DFT results

r²SCAN+rVV10 predicts that CsNbS4Tl2 (space group No. 121) has an n-type DOS effective mass of 3.3 m_0, an effective density of states for electrons at T = 300 K of 1.5e+20 per cm³, a splitting between the lowest and second-lowest conduction bands of 0.00 eV, a hole eff. mass of 0.79 m_0, a valence-band density-of-states effective mass of 1.6 m_0 and a valence band effective density of states N_v at 300 K of 5.1e+19 per cm³.
r2SCAN gives B4BiGa3O12 (space group No. 155) a shear modulus of 71.6 GPa, a tensile modulus of 191 GPa, a Poisson ratio (ν) of 0.33, a crystal density of 5.55 g/cm³, a K of 182 GPa and a universal anisotropy index A^U of 0.56.
r2SCAN gives Ag2Ba2Pd (space group No. 12) a Pd–Ag nearest-neighbor distance of 2.76 Å and a Ba–Pd nearest-neighbor distance of 3.27 Å.
HSE06 gives Cl6KRuTl (space group No. 5) a computed energy band gap of 1.61 eV.
r2SCAN gives Ga5PdY3 (space group No. 189) a V_zz at the Y nucleus of -4.78 ×10²¹ V/m², an Y-site field-gradient asymmetry parameter of 0.24 and a V_zz at the Pd nucleus of 0.03 ×10²¹ V/m².
HSE06 gives quartz-type BPO4 (space group P3121) a computed E_g (direct) of 9.49 eV and a computed band gap with SOC of 9.35 eV.
r²SCAN shifted to the HSE06 gap gives O12Pb3Yb4 (space group No. 2) a long-wavelength refractive index of 2.17, an electronic dielectric constant of 4.70, a refractive index at 589 nm of 2.28, an optical anisotropy Δn in the long-wavelength limit of 0.062, a birefringence Δn at 589 nm of 0.063 and a photon energy at which the direct absorption coefficient reaches 1 μm⁻¹ of 2.62 eV.
r2SCAN gives BaGa2O4 (space group P6322) a magnitude of the Ga quadrupole coupling constant of 10.0 MHz and a frequency of the uppermost Ga NQR line of 5.00 MHz.
r²SCAN+rVV10 gives AgBiSr (space group No. 194) a CIELAB lightness L* of 80, a redness (a*) of -7, a CIELAB yellow-blue coordinate b* of 1 and a chroma C* of 7.
r2SCAN predicts that CoGa4Pt3Y2 (space group No. 115) has a DOS(E_F) (with SOC) of 0.52 per eV per atom.
r²SCAN+rVV10 gives Sr3Au2Zn2Sb4 (space group P-3m1) a shear modulus of 27.4 GPa, a tensile modulus of 70.2 GPa, a Poisson ratio (ν) of 0.28, a crystal density of 7.00 g/cm³, a K of 51.1 GPa and a universal anisotropy index A^U of 0.74.
r²SCAN+rVV10 predicts that CCl2LuSc (space group No. 156) has an n-type DOS effective mass of 1.7 m_0, an effective density of states for electrons at T = 300 K of 5.7e+19 per cm³, a splitting between the lowest and second-lowest conduction bands of 3.21 eV, a hole eff. mass of 2.2 m_0, a valence-band density-of-states effective mass of 4.4 m_0 and a valence band effective density of states N_v at 300 K of 2.3e+20 per cm³.
r²SCAN+U gives Cu3O12V4 (space group No. 204) a net magnetization of 0.05 μB/atom.
r2SCAN predicts that Au4SnSr (space group No. 12) has an ε_2^inter(0.5 eV) of 87, an ε_2^inter(0.75 eV) of 64, an ε_2^inter(1 eV) of 45, an ε_2^inter(1.25 eV) of 33, an ε_2^inter(1.5 eV) of 24 and an ε_2^inter(2 eV) of 16.
r2SCAN gives BaCu2Sb2 (space group No. 12) an E_form of -0.55 eV atom⁻¹.
r²SCAN+rVV10 gives Br4Tl2Zn (space group No. 11) a mean Bader atomic volume of thallium of 31.7 Å^3, a mean Bader atomic volume of zinc of 13.1 Å^3 and a mean Bader atomic volume of bromine of 36.3 Å^3.